- wurtz-stannite CdLi2S4Sn: HSE06+D3 net magnetic moment 0.00 μB/atom
- monoclinic barium disilicate: r²SCAN, averaged at 300 K, over all directions mean hole mass 11.15 mₑ
- Ag2GeMgS4 (space group Pc): an optimally tuned hybrid (PBE-based, with a spin-orbit correction) calculated excess of the least direct gap over the band gap, by the optimally tuned hybrid 0.00 eV
- B2RuSc (space group Pnma), (101) surface: r2SCAN work function 2.94 eV
- Ag7Cs3 (space group Cmmm): r2SCAN formation energy 0.05 eV/atom
- Al4Co2Mn (space group R-3m): r2SCAN volume 13.2 Å³/atom
- Fe4Si (space group I4/m): r2SCAN density 7.19 g/cm³, energy above competing phases 61 meV/atom, cohesive energy 4.79 eV/atom, states at Fermi level 0.47 per eV per atom
- ordered Mg0.5Cd0.5Se (space group P-4m2): strained cells' levels (r²SCAN, without spin-orbit coupling) electrons' deformation potential 3.2 eV
- zinc-blende cadmium monosulfide (space group F-43m): AMSET without the carriers' screening of phonons (r²SCAN's bands fitted to HSE06's, with spin-orbit coupling) share of polar phonons in the pure crystal's scattering of holes at 600 K 93 %, ratio of the best axis's peak power factor with holes at 600 K by AMSET to the worst axis's at that doping 1.0, peak power factor with holes at 600 K by AMSET along the best axis 15.3 μW/(cm K²), conductivity with 10¹⁹ holes per cm³ at 600 K by AMSET 10 S/cm, mobility with 10¹⁹ holes per cm³ at 600 K by AMSET 6 cm²/(V s)
- AlAs3Ca3 (space group Pnma): r²SCAN+rVV10 volume 24.3 Å³/atom
- Pd3Se8Ta2 (space group Pbam), temperature: 300, carriers: holes, doping: 19: r2SCAN longitudinal modulus, as AMSET was given it 48 GPa
- perovskite strontium cerium oxide: HSE06 calculated band gap 4.29 eV
- Dy3GaTe2 (space group Immm): r2SCAN shear modulus 36 GPa, Young's modulus 91 GPa
- SiC4N4H10 (space group P2_1): an optimally tuned hybrid (PBE-based) calculated excess of the least direct gap over the band gap, by the optimally tuned hybrid 0.00 eV, tuned share of exact exchange at short range 41.2 %, spread of the Wannier function that it's tuned on 2.41 Å²
- Ni4P2Ta (space group P4_2/mnm): r2SCAN density 9.86 g/cm³, energy above competing phases 3 meV/atom, cohesive energy 5.34 eV/atom, states at Fermi level 0.62 per eV per atom
- rutile-type tantalum(IV) oxide: r2SCAN root-mean-square Fermi velocity 5.50 10⁵ m/s, plasma frequency along a 2.98 eV, plasma frequency along b 2.98 eV, plasma frequency along c 7.62 eV
- MgPdTe (space group F-43m), temperature: 300: Boltzmann equation in r²SCAN mean width of the phonons, as a share of their frequency, at 300 K by the Boltzmann equation in r2SCAN 2.17 %, share of the lattice thermal conductivity that is tunnelling between modes at 300 K by the Boltzmann equation in r2SCAN 2.03 %
- Si2(CN2)N2 (space group Aea2): HSE06, of the electrons alone, at long wavelengths birefringence 0.388, refractive index 1.807
- O4ScY (space group Cm): r2SCAN lattice thermal conductivity in its best direction at 300 K by the Boltzmann equation in r2SCAN 13.73 W/(m K), rise in the lattice thermal conductivity in r2SCAN at 300 K with one isotope of each element 0.04 %
- LaMoO4 (space group C2/c): r²SCAN+rVV10 bulk modulus 135 GPa
- Bi2OS2 (space group P4/nmm): strained cells' levels (r²SCAN, without spin-orbit coupling) electrons' deformation potential 5.2 eV
- AlBa4Si3 (space group Amm2): r2SCAN calculated band gap 0.00 eV
- Ga2Mg3S6 (space group R3): r2SCAN volume 23.1 Å³/atom
- Au3K2P2Rb (space group R-3m): r²SCAN+rVV10 bulk modulus 30 GPa